First-principles data

Within PBEsol+SOC, CaPtSiGe2 [No. 107] (+2.4% biaxial strain in (110), no Poisson relaxation) is found to have a D(E) averaged from about 0.2 eV below to about 0.2 eV above EF of 0.326 states/eV per atom.
HfAlSe [P4/nmm] was studied in HSE, where its D(E) averaged from about 0.2 eV below to about 0.2 eV above EF equals 0.248 states/eV per atom.
Within PBEsol+DMFT, MnPt5 [No. 65] (+2% biaxial strain in (010), no Poisson relaxation) is found to have a largest persistent d-electron local moment in the paramagnet of 4.042 μB and a largest instantaneous d-electron local moment of 4.134 μB.
Within HSE, Al5P2AsSb2 [No. 119] is found to have a calculated band gap Eg of 1.43 eV.
Within GGA-PBEsol, Pd2Ni4ZnCd5 [I4/mmm] (at 4.5 GPa) is found to have a D(E) averaged from about 0.4 eV below to about 0.4 eV above EF of 0.398 states/eV per atom.
RuAgZnSn [F-43m] was studied in OFR2, where its D(E) averaged from about 0.2 eV below to about 0.2 eV above EF equals 0.562 states/eV per atom and its mean magnitude of the group velocity on the Fermi surface equals 5.870 10⁵ m/s.
Within rev-vdW-DF2, CsSnTe2S [P1] (remark: doubtful: it includes the strain energy of another functional's geometry) is found to have an E_form of -0.59 eV per atom.
SrNiSi [No. 129] was studied in TPSS, where its mean atomic volume equals 23.2 Å3/atom.
Within vdW-DF2, Al2SnSe [No. 122] (biaxially strained by +3% in the (110) plane) is found to have a mean atomic volume of 31.9 Å3/atom.
Within rigid-ion Morse (force field), Sr4SiGeO8 [No. 22] (strained +2.25% in shear between [100] and [001]) (remark: without LO-TO splitting) is found to have a highest Γ-point phonon frequency of 880 cm⁻¹.
Sn5Ge4C3 [No. 8] was studied in GGA-PBEsol (remark: doubtful), where its D(E) averaged from about 0.4 eV below to about 0.4 eV above EF equals 0.305 states/eV per atom.
Within r²SCAN+rVV10, BN (boron nitride) [No. 42] (strained +3.6% in shear between [001] and [010]) is found to have a strain energy of -0.140 meV/atom and a σ_shear of -0.136 GPa.
EuCuSF [No. 129] was studied in HSE12s (remark: without LO-TO splitting), where its highest Γ-point phonon frequency equals 322 cm⁻¹.
Within LDA, TaCuAl2 [No. 123] is found to have a lowest optical-branch frequency at the BZ center (negative for an imaginary mode) of 129.4 cm⁻¹.
Within HSE, Na2TeO4 (sodium tellurate(VI)) [No. 121] is found to have a calculated lowest direct band-gap energy E_dir of 4.915 eV.
Within mBJ, MgIn2SeS2Te [No. 1] (remark: doubtful) is found to have a harmonic mean of the directional hole effective masses of 0.551 m_e.